DFT results

one zirconium atom on free-standing monolayer 1H-MoTe$_2$ with one molybdenum vacancy was studied in HSE06+rVV10 on r2SCAN+rVV10 geometries (remark: not checked against measurements; leaving the opening costs more), where its trans-sheet penetration energy barrier measured from the deepest adsorption or binding site equals 6.56 eV. a single V atom adsorbed on a free-standing 1H-MoS$_2$ monolayer containing one substitutional Re at one Mo site was studied in r2SCAN+rVV10 (remark: not checked against measurements; assumes that the spin changes freely; a lower state that displaces an atom of the sheet isn't counted), where its trans-sheet penetration energy barrier measured from the deepest adsorption or binding site equals 1.88 eV. one Cs atom on suspended single-layer h-BN with a 21.8° tilt GB made of 5-7 rings, N-N bonded was studied in r2SCAN+rVV10 (remark: not checked against measurements), where its trans-sheet penetration energy barrier measured from the deepest adsorption or binding site equals 9.80 eV. Within rev-vdW-DF2 on r2SCAN+rVV10 geometries, one vanadium atom on free-standing monolayer 1H-MoSe$_2$ with a vacancy of one molybdenum and all its six selenium neighbours (remark: not checked against measurements; the top is a crossing of two electronic states; the empty opening is metastable; leaving the opening costs more) is found to have a trans-sheet penetration energy barrier measured from the deepest adsorption or binding site of 1.08 eV.